GGA-PBEsol predicts that Ag3Cu (101) (space group P4/nmm) (8.4 Å film) has a computed band gap of 0.00 eV.

Stillinger-Weber (force field) predicts that ordered Cd0.6Hg0.4S (space group Imm2) has a volume of 25.0 Å³/atom.

r²SCAN gives KLaNb2O6 (100) (space group I-42m) (11.3 Å film) a surface energy of 1.33 J/m2.

GW (G₀W₀@r2SCAN) predicts that Be2SnSiP4 (space group I-4) has a computed smallest direct gap of 1.950 eV.

HSE06 predicts that the (11-20) surface plane of Nb2GaC (niobium gallium carbide) (space group R-3m) (6.2 Å film) has a work function of 3.57 eV.

LDA predicts that a neutral missing Mo atom (site 1 of 2) in Mo2Ru3Co3 (space group P-6m2) (24-atom cell) has a density of states within about 0.4 eV of the Fermi level of 1.284 states/eV per atom, a spin polarisation near the Fermi level of -0.22 %, a net spin moment of the cell of 0.178 μB and a largest spin moment on one atom of 0.029 μB.

PET-OMAD-S (machine-learned potential) gives Ir4CuAlGa2 (space group Amm2) a volume of 13.3 Å³/atom.

BEEF-vdW predicts that Ga-site Ge (site 1 of 3) in MnGa (space group R-3m) (1 in 13) has a density of states within about 0.4 eV of the Fermi level of 0.664 states/eV per atom, a spin polarisation near the Fermi level of -6.02 %, a net spin moment of the cell of 31.39 μB and a largest spin moment on one atom of 2.756 μB.

HSE06 predicts that vanadium-site Te in Ca3V2O8 (calcium orthovanadate) (space group C2/m) (1 in 8) has a computed widest gap near the Fermi level of 2.043 eV, a computed gap between filled and empty levels of 2.012 eV, a net spin moment of the cell of 1 μB and a largest spin moment on one atom of 0.319 μB. In experiments on undoped Ca3V2O8 (R3c), the optical gap is 3.5 eV (fundamental absorption boundary, optical absorption).

GGA-PBEsol predicts that As substituting for P in H2MnPCO6 (space group C2/m) (1 in 4) has a substitution energy of 3.83 eV.

HSE06 predicts that Ti-site Co in karrooite (magnesium dititanate) (space group Cmcm) (1 in 12) (remark: doubtful) has a computed widest gap near the Fermi level of 2.410 eV. In the lab, undoped MgTi2O5 (Cmcm) shows a band gap of 3.6 eV (298 K).

HSE06 gives Al substituting for Ge (next to 4 Co, 1 Pd and 4 Pt) in PdPtCo2Ge2 (space group P4mm) (1 in 8) a density of states within about 0.4 eV of the Fermi level of 0.233 states/eV per atom, a spin polarisation near the Fermi level of -4.12 %, a net spin moment of the cell of 9.717 μB and a largest spin moment on one atom of 1.506 μB.

r²SCAN predicts that Cd substituting for Ga (5-fold site) in Ba2Zn4Ga3Ge (space group C222) (1 in 9) has a density of states within about 0.4 eV of the Fermi level of 0.421 states/eV per atom.

PBEsol+DMFT gives Ti-site Bi in ilmenite-type nickel titanate (25% Bi) (remark: not the ground state) a largest lasting moment of a d shell in the paramagnet of 1.844 μB and a largest instantaneous moment of a d shell of 1.893 μB.

MACE-MPA-0 (machine-learned potential) gives the (010) surface plane of Ba2SiO4 (barium orthosilicate) (space group P21/m) (5.7 Å film) a surface energy of 0.52 J/m2.

PET-OMat-S (machine-learned potential) gives CaAl2Te4 (100) (space group P4/nbm) (4.0 Å film) a surface energy of 0.14 J/m2.

HISS gives the (100) surface of Au6In2Sn (space group C2/m) (6.5 Å film) a density of states within about 0.2 eV of the Fermi level of 0.317 states/eV per atom.

PBEsol+D3 predicts that corundum-type indium oxide (11-20) (space group R-3c) (11.0 Å film) has an ionization potential of 6.44 eV. Experiment gives In2O3 (Ia-3) an ionisation energy of 8.15 eV.

TASK predicts that a sheet of Bi2S2Se (space group R-3m) (2 layers) has an ionization potential of 6.60 eV.

r²SCAN gives a neutral Co antisite on the Pt site in Co2PtNi (space group P4/mmm) (32-atom cell) a mean outward shift of the defect site's first shell of neighbours of -0.056 Å and a largest shift of a host atom of 0.069 Å.

r²SCAN gives ScPtCu (100) (space group I4mm) (8.4 Å film) a surface energy of 1.80 J/m2.

GGA-PBEsol gives a neutral Y vacancy in Y2Pt9Ag (space group P4/mmm) (24-atom cell, from the pure elements) a formation energy of 5.71 eV.

GGA-PBEsol gives the (001) surface of Ti6Co5Cu (space group Immm) (6.3 Å film) a magnetic moment of 0.00 μB/atom.

DD-RSH-CAM predicts that Cs2Na4CuAgO4 (space group Cmmm) has an onset of strong absorption (10 per μm) of 5.607 eV, a reflectance at 589 nm of 8.075 %, a refractive index at 589 nm of 1.794, an extinction coefficient at 589 nm of 0.000, a refractive index at 193 nm of 2.406 and an extinction coefficient at 193 nm of 0.531.

vdW-DF3-opt2 predicts that Au substituting for Rh in Sr5RhAg2 (space group P-1) (1 in 4) has a density of states within about 0.4 eV of the Fermi level of 0.635 states/eV per atom.

HSE06 predicts that Y3Rh2AuZn3 (space group P31m) has a density of states within about 0.4 eV of the Fermi level of 0.441 states/eV per atom.

HSE06 gives the (001) surface plane of CdAs2 (cadmium diarsenide) (space group P41212) (10.3 Å film) a mean distance to the nearest neighbour of 2.482 Å, a distance between the film's outermost nuclei of 8.242 Å and a shortest distance between two atoms of 2.404 Å.

SOGGA predicts that a neutral Cu antisite on the Ga site in CuMnGaS3 (space group P1) (36-atom cell) (remark: doubtful: the moment doesn't fit the electron count, so bands are partly filled on this k-mesh) has a net spin moment of the cell of 1.577 μB and a largest spin moment on one atom of 4.005 μB.

LDA predicts that the (11-20) surface of eta-Ti3N2 (space group R-3m) (8.9 Å film) has a work function of 3.17 eV.

MEAM (force field) gives the (100) surface of Pd2Ni (space group I4/mmm) (4.1 Å film) a surface energy of 1.67 J/m2.

r2SCAN+rVV10 gives neutral H in an interstitial position in WCo3Ni4 (space group I4/mmm) (32-atom cell, from the pure elements) (remark: doubtful: it includes the strain energy of another functional's geometry) a formation energy of 0.19 eV.

LDA predicts that a neutral Li interstitial in CsKSeF6 (space group P312) (27-atom cell, from the pure elements) (remark: doubtful: it includes the strain energy of another functional's geometry) has a formation energy of 0.70 eV.